Calculated properties

monoclinic BaCoTaO5 (C2/c, no. 15); r2SCAN+U; abs(m_spin) on Co (SOC) 2.85 μ_B
AgFeOSe (P4/nmm); r2SCAN shifted to the HSE06 gap; static refractive index n(0) 3.44; optical permittivity ε_opt 11.9; optical constant n at 589 nm 2.83; Δn (long-wavelength limit) 0.272; Δn(589 nm) 1.089; photon energy hν at the 1 per micron onset of direct absorption 1.35 eV
orthorhombic Ca2CuAu (Amm2, no. 38); r2SCAN; cell volume per atom 24 Å³ per atom
monoclinic CaMg11Ag (C2/m, no. 12); r2SCAN; ε2^inter(0.5 eV) 140; ε2^inter(0.75 eV) 65; ε2^inter(1 eV) 43; ε2^inter(1.25 eV) 34; ε2^inter(1.5 eV) 27; ε2^inter(2 eV) 14